Computed values

transition-state theory on rev-vdW-DF2//r²SCAN+rVV10 predicts that the reaction Ge2H5* + H* → GeH2* + GeH4(g) (elimination from an adsorbed fragment; the group's GeH3 leaves with the other site's H, and its Ge atom bonds to that site) at the two atoms of one dimer (Ge-Ge2H5 and Ge-H) on otherwise H-covered Si(001)-2×1 (2.36 nm² cell) (remark: not checked against measurements; this method's largest rise lies between other states) has a log₁₀(k/s⁻¹) for barrier crossing at 400 °C of -0.4, a log₁₀(k/s⁻¹) for barrier crossing at 600 °C of 3.1, a log₁₀(k/s⁻¹) for barrier crossing at 800 °C of 5.2 and a log₁₀(k/s⁻¹) for barrier crossing at 1000 °C of 6.7.
detailed balance with unit sticking on rev-vdW-DF2 predicts that the N,N'-dimethylacetamidinate complex Al(Me-amd)(CH3)2 adsorbed on Rh(111) (Me-amd: N,N'-dimethylacetamidinate) (remark: this method missed its lab check on binding energies; some starts fell apart, so it may be short-lived) has a log10 k_des (s⁻¹) at 300 °C of -0.3 and a log10 k_des (s⁻¹) at 400 °C of 2.8.
DD-r²SCAN gives a pair made of Y replacing Al and Y replacing Al (YAl–YAl) in α-alumina (space group R-3c, No. 167) (ground-state configuration in each charge state) (remark: not checked against measurements) a defect relaxation volume for q = 0 of 25.3 Å³, a rate of change of formation energy with (001) in-plane biaxial tensile strain at charge 0 of -928 meV/%, a strain sensitivity of the defect formation energy under [100] uniaxial tensile stress, signed minimum over orientations (q = 0) of -343 meV/% and a dE_f/dε for uniaxial stress ∥ [100] (ε > 0 in tension, q = 0, max. over orientations) of -320 meV/%.
HSE06 predicts that B on Al's site next to Zr on Al's site in wurtzite AlN (space group P63mc) (in its lowest form at each charge) (remark: not checked against measurements) has a formation enthalpy change ΔHf of the defect (q = +1, EF = E_VBM) at -1.5% hydrostatic volumetric strain of -43 meV, a formation enthalpy change ΔHf of the defect (q = +1, EF = E_VBM) at +1.5% hydrostatic volumetric strain of 42 meV, a change in defect formation energy at -2% biaxial strain in the (001) plane for charge state +1, with the Fermi level at the VBM of -165 meV, a change in defect formation energy at +2% biaxial strain in the (001) plane for charge state +1, with the Fermi level at the VBM of 130 meV, a ΔE_form (-1% strain, uniaxial stress ∥ [100], q = +1, EF at VBM, most stable orientation) of -40 meV and a ΔE_form (+1% strain, uniaxial stress ∥ [100], q = +1, EF at VBM, most stable orientation) of 12 meV.
PBE0-D3(BJ)/SMD//B3LYP-D4 gives Ga–O bond rupture upon HF2⁻ attack on the Ga-silicate model compound Ga(OH)2(H2O)-OSi(OH)3 in aqueous media (pathway with the entering group first bound to the metal, at 1 M etchant with 3 more explicit waters) (remark: this method missed its lab check; includes the metal's uptake of water; the metal may hold too few waters; forms with a further bridge, which can be much lower, were left out) a reactant-complex free energy at 25 °C, referenced to the free reactants of -19.4 kJ mol⁻¹ and a free energy of the H-transfer transition state TS3 relative to the isolated reactants at 25 °C of -17.7 kJ mol⁻¹.
r²SCAN-D4//ωB97X-D3(BJ) gives the gas-phase ion-pair formation e⁻ + VH(NHMe)3 → V(NHMe)3⁺ + H⁻ + e⁻ (remark: not checked against measurements) a 0 K thermochemical limit for the reaction of 7.74 eV.
HISS gives O on C's site next to interstitial H in 4H-SiC (space group P63mc) (on the hexagonal site of C, net spin 0 μB at charge +3 and 1 μB at charge +2) (remark: one charge is never the lowest (negative U); the pair isn't bound at some charges; other motions may carry the capture; the carrier moves to other atoms on the way, and a lower barrier may exist; one vibration describes it poorly; such barriers missed their lab check, and real ones can be far lower) a Marcus barrier for conduction-band electron capture by the +3 charge state of 0.25 eV.
r²SCAN molecular dynamics predicts that the Ga PKA in hexagonal GaN (gallium nitride) (space group P63mc, No. 186) (one trajectory in a 192-atom wurtzite supercell at 0 K, primary knock-on atom bound to 4 N and given 51.4 eV of kinetic energy, impulse approx. 3° from [10-10] and 59° from aiming at a bonded neighbour, launch line offset 0.6 Å from the N atom 3.7 Å ahead) has an E_kin of the PKA at 57.77 fs of 3.83 eV, an E_kin of the PKA at 87.71 fs of 0.19 eV, an E_kin of the PKA at 129.51 fs of 0.39 eV, an E_kin of the PKA at 195.94 fs of 0.81 eV, an E_kin of the PKA at 291.35 fs of 0.36 eV and an E_kin of the PKA at 434.03 fs of 0.19 eV.
rev-vdW-DF2 on r²SCAN+rVV10 geometries predicts that the reaction Si-O + HBr → Si-Br + H-O of one molecule with one Si-O bond in Hf2Si2O5N2 (amorphous) (at one 1.6 Å bond picked for a low transition state and for a low product, with the attacked Si bonded to 3 O and 1 N, and the leaving O to 1 Si and 1 Hf at an angle of 137° to the bond) (remark: barely checked against measurements; a learned potential made the glass; probably about 0.2 eV too low, to judge by coupled cluster on molecules; the search is unsure in glasses with a metal; the highest of 2 saddles; the attacked bond doesn't fully break) has a transition state energy ETS (referenced to the free gas and pristine glass) of 0.99 eV.
G0W0@ωB97X-D3(BJ)//ωB97X-D3(BJ) gives gaseous Si(OH)(OtBu) (name: (tert-butoxo)(hydroxo)silicon) (remark: not checked against measurements) a vertical ionization energy from occupied level 14 (counted from the HOMO, degenerate levels as one) of 22.5 eV, a vertical ionization energy from occupied level 15 (counted from the HOMO, degenerate levels as one) of 25.2 eV and a vertical ionization energy from occupied level 16 (counted from the HOMO, degenerate levels as one) of 31.1 eV.
ωB97M-V//r²SCAN+rVV10 with a CCSD(T) cluster correction predicts that the reaction O-SbCl2* + H2O + H2O → O-SbCl(OH)* + HCl + H2O (co-reactant's ligand exchange; following O-H* + SbCl3 → O-SbCl2* + HCl; the grafted Sb is bonded to one O of the surface) on hydroxylated (101) surface of α-cristobalite SiO2, 4.9 OH nm⁻², all single silanols (cell cross-section 1.63 nm² parallel to the surface) (remark: r2SCAN+rVV10 missed its lab check on barriers; the saddle may be that of another motion) has an activation energy from the adsorbed state of 0.84 eV, a ΔETS with reactants at infinite separation as reference of -0.30 eV, a reverse barrier from an intermediate of 0.48 eV and an overall activation energy, largest rise from any state to a later one, with desorption included of 1.68 eV.
r²SCAN+rVV10 predicts that a loss peak (mostly the O-H stretch of OH bonded to two Zr) in the infrared difference spectrum (after less before, reacting groups only, field normal to the surface, 20 cm-1 line width) of the step O-H* + SiMe3(NMe2) → O-SiMe3* + HNMe2 on OH-terminated monoclinic ZrO2(001) (7.5 bridging OH nm⁻²) (cell covering 1.1 square nanometres) (remark: not checked against measurements; the product may have lower forms) has an integrated IR intensity of a single line as high as the loss peak, per cell of 11 km/mol.
r²SCAN ΔSCF on r²SCAN+rVV10 geometries gives an O atom (in Br2HOTi; bonded to H and Ti, and to Ti of the surface) of the adsorbed product of the step O-TiBr3* + H2O → O-TiBr2(OH)* + HBr (earlier: TiBr4 binds at O-H and loses Br as HBr) on surface-hydroxylated anatase TiO2(001) (4.7 OH_t/nm²) (coverage 0.78 × 10¹⁴ cm⁻²) (remark: its lab check passed, but had no case like this; the real surface's full reconstruction is left out; the product may have lower forms) an O 1s BE (vs. E_vac of the adsorbate-free surface, one-point calibration to experiment) of 537.29 eV, an O 1s relative binding energy (substrate line set to zero) of 1.64 eV, a ΔBE_initial(O 1s) vs. substrate peak of 0.35 eV and a final-state component of the O 1s CLS (referenced to the substrate line) of 1.29 eV.
PBEsol on r²SCAN+rVV10 geometries gives a slab model of the tetragonal ZrO2 (101) surface (P42/nmc, free-standing, 6 cation layers) (indexed on a 3.6 × 3.6 × 5.2 Å cell, 2 H2O adsorbed on each face, 2 Y substituting for Zr and 1 O vacancy per 45 Å² cell, dopants in the central layers) (remark: not checked against measurements) a dopant solution energy (bixbyite Y2O3 consumed, monoclinic ZrO2 formed) of -0.095 eV per Y.
r²SCAN on HSE06 geometries predicts that a pair made of Mg replacing In and Hf replacing In (MgIn–HfIn) in bixbyite indium oxide (charge +1, spin 1/2, on the In site with 6 O at a mean 2.18 Å and the In site with 6 O at a mean 2.19 Å, about C1 symmetry, nucleus: In with 6 O at 2.13 to 2.19 Å, 2.19 Å from the atom with the most spin) has a quadrupolar coupling constant CQ of ¹¹⁵In of -83.5 MHz and a local spin population from Voronoi analysis of -0.009 electrons.
r²SCAN gives Pd at a substitutional site (PdW) in cubic W (tungsten) (space group Pm-3n, No. 223) (lowest-energy inequivalent site) a net Bader charge of palladium of -1.04 e, a magnetic moment on the Pd atom of 0 μB, a V_rel of -2.4 Å³ and a shortest Pd-W interatomic distance of 2.82 Å.
r²SCAN+rVV10 predicts that one hydrogen atom on free-standing single-layer hexagonal BN containing a single boron vacancy (remark: not checked against measurements; roughly relaxed, and needn't be a minimum or a saddle) has an E − E_free atom with the atom fixed at the bottleneck of the widest channel of -4.74 eV.
rev-vdW-DF2 gives CC(O)CHC(CF2)O on η2-CuAl(001) with mixed Al/Cu termination (cell axes ordered b < c < a) (remark: this method missed its lab check) a ΔEf [CH4(g)/H2O(g)/HF(g)/H2(g) reference] of 6.68 eV.
rev-vdW-DF2 predicts that the reaction Rh(cyclo[CCHCHCHCH])* → Rh* + cyclo[CCHCHCHCH]* on Si-terminated MnP-type RhSi(011) (axes b < a < c) precovered with 15.2 Si per nm² (1.58 nm² cell) (remark: this method missed its lab check on clean surfaces' barriers; the saddle has no imaginary mode on a rigid slab; the surface itself rearranges) has an ETS − E(separately adsorbed products) of 0.77 eV and a TS energy shift, covered minus clean surface, gas-referenced of -1.37 eV.
HSE06 on r²SCAN geometries gives an O atom (bonded to 1 Ga and 2 Zn; 3.37 Å from the defect) at an O vacancy holding one H (charge +1; as H on metal; the missing O was bonded to 2 Ga and 1 Zn; nearest metals Ga at 1.8 Å, Zn at 2.0 Å, Ga at 2.8 Å, Ga at 3.5 Å and Ga at 3.6 Å) in amorphous Ga-Zn mixed oxide with a molar Ga-to-Zn ratio of 1:1 (remark: such values missed their lab check; a learned potential made the glass) a ¹⁷O NMR quadrupolar coupling parameter C_Q of -5.03 MHz.
r²SCAN with half a core hole gives an O atom (of a hydroxyl; neighbours Ga at 1.93 Å (which has 5 O), In at 2.25 Å (6 O); H at 0.971 Å; 0.97 Å from the defect) at interstitial H (charge +1; as a hydroxyl; nearest metals Ga at 2.3 Å, Ga at 2.6 Å, In at 2.7 Å, Zn at 3.2 Å and In at 3.2 Å) in a-In–Ga–Zn–O with cation ratio In:Ga:Zn = 4:1:1 (1 eV smearing, energy calibration from the experimental ZnO peak position) (remark: not checked against measurements; a learned potential made the glass) an absolute height of the 1st of 2 peaks in the oxygen K-edge absorption spectrum of 1.36 Mb and an O K-edge absorption cross section at the 2nd of 2 peaks of 0.95 Mb.
transition-state theory with Eckart tunneling on CCSD(T)//ωB97X-D3(BJ) predicts that the homogeneous gas reaction RuCl4 + CH3 → RuCl3 + CH3Cl (abstraction route) (remark: not checked against measurements; a ground state's spin is unsure; needs a change of spin, so may be far slower; another path, which needs no crossing of spins, may set the rate; overstated, as the saddle lies below the reactants; its basis overbinds saddles with such heavy atoms, so the barrier is probably too low) has a decadic logarithm of the limiting high-pressure rate constant k∞ in cm³ molecule⁻¹ s⁻¹ at 100 °C on the quartet potential energy surface of -9.2, a decadic logarithm of the limiting high-pressure rate constant k∞ in cm³ molecule⁻¹ s⁻¹ at 200 °C on the quartet potential energy surface of -9.2, a decadic logarithm of the limiting high-pressure rate constant k∞ in cm³ molecule⁻¹ s⁻¹ at 300 °C on the quartet potential energy surface of -9.2 and a decadic logarithm of the limiting high-pressure rate constant k∞ in cm³ molecule⁻¹ s⁻¹ at 400 °C on the quartet potential energy surface of -9.3.
PBE0-D3(BJ)//ωB97X-D3(BJ) gives the gas-phase reaction CoCp(CO)2 + Si(OCH3)(OSiH3)3 → Co(CH3O)(CO)2 + Si(OSiH3)3(cyclo[CHCHCHCHCH]) (second reactant: a molecular model of a methoxy group; surface modeled: silica) (remark: not checked against measurements; a lower saddle may exist) a TS enthalpy at 298 K vs. separated reactants (triplet path, step 2 of 2) of 148.7 kJ mol⁻¹.
r²SCAN predicts that an In atom (bonded to 7 O; 3.67 Å from the defect) at an O vacancy with one H 3.0 Å away (charge -1; as H on metal; the missing O was bonded to 1 In, 1 Ga and 1 Zn; the metals nearest to the vacant site are Zn at 1.6 Å, In at 2.0 Å, Ga at 2.5 Å, Zn at 3.1 Å and Zn at 3.5 Å) in amorphous InGaZnO4 cooled from the melt at 270 K/ps (remark: not checked against measurements; a learned potential made the glass; it may ionize in a larger cell; metals trap two of the electrons, and in HSE06 such forms are almost never as stable as charge +1; includes a lasting rearrangement of the glass; without the cell's charged background, about 0.2 eV higher per unit of positive charge; with the core hole its sign may differ) has an initial-state In 1s core-level binding energy shift relative to the In average in the defect-free film of 0.02 eV and a defect-induced initial-state shift in the In 1s binding energy of the same atom of 0.17 eV.